Computed values

According to r2SCAN+rVV10, the Rh-Cu-Al compound RhCuAl4 [C2/m] has an E_form of -0.43 eV atom⁻¹.

At the SevenNet-l3i5 (machine-learned potential) level, the Mg-Au-Al compound Mg4Au3Al [R-3m] (remark: without LO-TO splitting) shows an ω_max(Γ) of 250 cm-1.